Computed values

Calculations on Al3NP2 (P63mc, No. 186) (at 2.5 GPa) with HSE06 hybrid DFT yield a relative volume variation of -2.201 %.
Calculations on CsZn4BiAs2 (P4/mmm, No. 123) (at 1.5 GPa) with r2SCAN meta-GGA yield a relative volume variation of -4.034 %.
With HSE06 hybrid DFT, we obtain for TiSiC2 (P3m1, No. 156) (at 6 GPa) a relative volume variation of -2.903 %.
Calculations on AlBN2 (R3m, No. 160) (at 3 GPa) with r2SCAN meta-GGA yield a relative volume variation of -1.127 %.
With HSE06 hybrid DFT, we obtain for ordered In0.2Al0.8P (R3m, No. 160) (at 3 GPa) a relative volume variation of -3.221 %.
Calculations on CdTl4P4S (R3m, No. 160) (at 0.5 GPa) with r2SCAN meta-GGA yield a relative volume variation of -0.881 %.
With r2SCAN meta-GGA, we obtain for ordered Ga0.4Sc0.4Al0.2N (R3m, No. 160) (at 12 GPa) a relative volume variation of -4.579 %.
Calculations on MgHgS2 (R3m) (at 1 GPa) with r2SCAN meta-GGA yield a relative volume variation of -1.614 %.